Simulation summary

Crystal, Symmetry, Functional, Result
Tl₃P₁₁, "Cm, monoclinic", r2SCAN+SOC, spin-splitting energy ΔE (VB) 16 meV; conduction-band spin splitting Δc 94 meV; conduction band spin splitting parameter αc 0.71 eV Å
C26H42Cl4N4O, P1, r2SCAN+SOC, spin-splitting energy ΔE (VB) 0.00 meV; conduction-band spin splitting Δc 0.00 meV